DFT results

| Formula | Space group | System | Theory | Remark | Computed Eg^dir [eV] |
|---|---|---|---|---|---|
| I2PPbY | P-6m2, #187 | under 6 GPa | r2SCAN+rVV10 | doubtful: the gap is so narrow that the bands may be crossed or inverted | 0.422 |
| boron antimonide | - | sheet, ε_biax = +2.4% in plane | DFT (PBE) | - | 0.385 |